[PBEsol on HSE06 geometries] monoclinic HfO2, nearest-neighbor In_Hf–F_O pair, charge +1, spin 1/2, on the O site with 3 Hf at a mean 2.08 Å, about C1 symmetry, nucleus: Hf with 7 O at 2.04 to 2.20 Å, 2.14 Å from the atom with the most spin (remark: the isotropic part lacks core polarization): A_iso(¹⁷⁷Hf) = -13.0 MHz, ¹⁷⁷Hf anisotropic hyperfine parameter b (A∥ = a + 2b) = -0.37 MHz